Computed values

[r²SCAN] Sc2IrCuGa4 (Amm2): bulk modulus K = 123 GPa
[r²SCAN] La3RuSn (Pm): density of states at the Fermi energy = 0.66 per eV per atom
[r²SCAN] PdCu2 (C2/m) (remark: metallic, and in good metals electrons carry most of the heat): Pugh's ductility index (B/G) = 3.45, longitudinal elastic wave velocity (v_l) = 4.81 km/s, transverse speed of sound = 2.20 km/s, Debye velocity = 2.48 km/s, Debye temperature (Θ_D) = 316 K, amorphous limit of the lattice thermal conductivity = 0.94 W/(m·K)
[r²SCAN] V3Rh4Zn (Pmma): V 3d contribution to N(E_F) in states per eV per V atom = 0.79, Rh 4d contribution to N(E_F) in states per eV per Rh atom = 0.30, Zn 3d contribution to N(E_F) in states per eV per Zn atom = 0.014
[r²SCAN] Hf2TiIr3 (Immm): elastic constant C11 = 334 GPa, elastic constant C12 = 174 GPa, elastic constant C13 = 124 GPa, elastic constant C22 = 366 GPa, elastic constant C23 = 178 GPa, elastic constant C33 = 362 GPa
[HSE] TlRe3Se4Cl2 (P-1): calculated energy gap = 2.2 eV
[r²SCAN] MgRu2Si (Fm-3m): ⟨q_Bader⟩(Mg) = 1.60 e, ⟨q_Bader⟩(Ru) = -0.97 e, ⟨q_Bader⟩(Si) = 0.34 e
[r2SCAN+rVV10 shifted to the HSE06 gap] TbSeBr (Pmmn): a-axis refractive index at 589 nm = 2.34, index of refraction along b at a wavelength of 589 nm = 2.49, refractive index for 589 nm light polarised parallel to the c-axis = 2.22